Task: estimate the r²SCAN result for a (010) slab of F5 Rb2 Ti1 (space group Immm, No. 71) (6.3 Å thick film).
Answer: magnetic moment 0.12 μB per atom

Q: What does HSE06 give for a (110) film of WMoGe4 (about 9 Å thick, with V for the outermost Mo)?
A: The magnetic moment is 0.32 μB per atom.

Q: What does LDA give for a (001)-oriented slab of Mo1 Ni2 (roughly 11 Å in thickness, outermost Ni sites occupied by Co)?
A: The magnetic moment is 0.23 μB per atom.

Task: estimate the HSE12s result for a (11-20) slab of Co2 Ni1 Pd2 (space group R3m, No. 160) (3.9 Å thick film) (remark: doubtful: the run may have ended in a false, metastable or unconverged electronic or spin state).
Answer: magnetic moment 1.18 μB per atom

Q: What does PBEsol give for a (11-20) slab of Co1 Fe5 Mn2 (space group P3m1, No. 156) (6.1 Å thick film) (remark: doubtful)?
A: The magnetic moment is 1.05 μB per atom.

Q: What does LDA give for Ba4 Ir2 O9 (space group P-3m1, No. 164)?
A: The magnetic moment is 0.22 μB per atom.

Task: estimate the HSEsol result for a (10-10)-oriented slab of Ge1 Mn2 (roughly 14 Å in thickness, outermost Mn sites occupied by Fe).
Answer: magnetic moment 2.23 μB per atom

Task: estimate the r²SCAN result for USb (space group Fm-3m).
Answer: magnetic moment 1.44 μB per atom

Q: What does PBEsol give for Cu5 Ni6 Pt3 (space group Cm, No. 8)?
A: The magnetic moment is 0.22 μB per atom.

Task: estimate the r²SCAN result for a (110) slab of Fe2 Ir1 (space group C2/m, No. 12) (5.3 Å thick film).
Answer: magnetic moment 2.45 μB per atom

Task: estimate the PBEsol result for SrFeO2Cl (space group C2/m) (remark: not the ground state).
Answer: magnetic moment 0.78 μB per atom

Task: estimate the r²SCAN result for a (010)-oriented slab of Al4 Ir1 Rh1 (~7 Å thick, indexed on the ordered crystal's axes, outermost Al replaced by Ni).
Answer: magnetic moment 0.26 μB per atom